A surface Zr atom (bonded to 6 O, and to F of the adsorbate; 0.8 Å below the adsorbate-free surface's top heavy atom) beside intact adsorbed HF on bare monoclinic ZrO2(-111) (coverage 0.75 per nm²) was studied in r2SCAN ΔSCF on r2SCAN+rVV10 geometries (remark: its lab check passed, but had no case like this; its calibration, in a metal, may not carry over; at best metastable, as a reacted form is lower; less sure for a transition metal in a compound), where its E$_{B}$(Zr 3d5/2) (adsorbate-free surface E$_{vac}$ = 0, calibrated to one experimental line) equals 186.81 eV.